DFT (PBEsol) predicts that Si5GeP8 in Pm has a density ρ of 2.753 g/cm3, an avg. NN distance rNN of 2.237 Å, an a of 9.473 Å, a b-axis length of 3.556 Å, a unit cell dimension c of 9.483 Å and a β (conventional cell) of 119.5 degrees.